First-principles data

CaF2-type nickel disilicide was studied in DFT (PBE), where its lattice constant a equals 5.444 angstrom, its crystallographic density Dx equals 4.729 g/cm^3, its avg. NN distance rNN equals 2.357 angstrom, its minimum first-shell distance around Ni equals 2.357 angstrom and its maximum distance from Ni to its first-shell neighbors equals 2.357 angstrom. Measurements on it find a = 5.41 Å (C1 (CaF2 type)) and a density of 4.89 g/cm³ (cubic). AlN (aluminium nitride) (-2.4% uniaxial deformation along [11-20]) was studied in DFT (PBE), where its relative permittivity εr (electronic contribution, averaged over directions) equals 4.510. Experimentally, unstrained AlN (P63mc) has an electronic permittivity of 4.6.